O interstitial near the o-Hf0.5Zr0.5O2(100)/a-SiO2 interface, 4.8 Å into the amorphous SiO2 from interface 1, bonded to 2 Si at charge 0, bonded to 2 Si at charge -2; TASK (remark: one site in one model; a metastable level in HSE06; the defect moves or rebonds away from this site; its depth differs with its charge; the same calculation in HSE06 missed its lab check); transition level above valence band of orthorhombic Hf0.5Zr0.5O2 (0/-1): 2.13 eV; transition level above valence band of orthorhombic Hf0.5Zr0.5O2 (-1/-2): 2.40 eV
hydroxylated m-HfO2(-111) slab with 2.3 singly coordinated and 2.3 bridge-bonded OH groups per nm² of surface, I atom (bonded to Si; one of 2 alike) of intact adsorbed SiI4, coverage 0.76 per nm²; PBEsol ΔSCF on r2SCAN+rVV10 geometries (remark: its lab check passed, but had no case like this; partly dissociated, with a bond stretched by over 18%; at best metastable, as a reacted form is lower); core-level I 3d5/2 binding energy (from the vacuum level of the adsorbate-free surface, calibrated to one measured line): 624.89 eV
oxygen vacancy with incorporated nitrogen near the interface between amorphous HfO2 and the amorphous InGa3Zn2O8 beneath it, 1.4 Å into the amorphous InGa3Zn2O8 from interface 1; HISS (remark: one site in one model; the glass itself may hold the carrier; the passivant doesn't stay bonded at the defect; the defect moves or rebonds away from this site; a nearby site is lower; a lower state of another sort isn't counted; includes a wider rearrangement of the stack; an unsure charge correction; its depth differs with its charge; the same calculation in HSE06 missed its lab check); transition level above valence band of amorphous InGa3Zn2O8 (+4/+3): 2.99 eV
In-Ga-O in the amorphous phase (In:Ga at. ratio 1:1), O atom (bonded to 2 In and 1 Ga; 2.54 Å from the defect) at an O vacancy with one H 3.2 Å away (charge -1; as H on metal; the missing O was bonded to 1 In and 2 Ga; the metals nearest to the vacant site are In at 1.7 Å, Ga at 1.7 Å, Ga at 2.2 Å, Ga at 2.6 Å and Ga at 3.5 Å); LAK on r2SCAN geometries (remark: such values missed their lab check; a learned potential made the glass; metals trap two of the electrons, and in HSE06 such forms are almost never as stable as charge +1; includes a lasting rearrangement of the glass); quadrupole coupling C_Q of ¹⁷O: 5.68 MHz